First-principles data

Compound  Space group  Method  Result
Ba2Mg15Al2  C2/m  r2SCAN+rVV10  cell volume per atom 25.1 A^3/atom
Ba2Ti3Nb4O18  P21/c  r²SCAN  hydrogenic donor binding energy 19.7 meV; a_B* of a hydrogen-like donor 8.3 Å; effective static dielectric constant seen by a point charge 42.8
SrHfP2  R-3m  r2SCAN, harmonic  softest optical mode frequency at the Γ point (r2SCAN, negative for an unstable mode) 100 cm^-1; highest optical phonon frequency at the Gamma point calculated with r2SCAN without LO/TO splitting 331 cm^-1; lowest wavenumber of the cell-doubling phonons calculated with r2SCAN (negative if imaginary) 57 cm^-1; r2SCAN most negative phonon frequency (0 if no imaginary modes) 0 cm^-1; highest frequency in the r²SCAN phonon dispersion 334 cm^-1; r²SCAN mean phonon frequency 188 cm^-1
Y16Al15SiO48  P-1  r2SCAN0  calculated energy band gap 0.00 eV